Computed values

formula, symmetry, case, functional, remark, "activation energy for Co-vacancy-mediated diffusion at equilibrium under Co-rich conditions, referenced to the most stable site [eV]", "Q (V_Si mechanism, equilibrium, Co-rich, from the most stable site) [eV]", "Q (V_Co mechanism, equilibrium, Si-rich, from the most stable site) [eV]", "activation energy for Si-vacancy-mediated diffusion at equilibrium under Si-rich conditions, referenced to the most stable site [eV]"
CoSi2, Fm-3m, "dissolved Ag, rich limits set by the pure elements or spontaneous vacancies, ignoring other compounds", RPBE on r2SCAN geometries, the same calculation in r2SCAN missed its lab check; this route is in doubt, 4.99, 2.03, 2.78, 3.54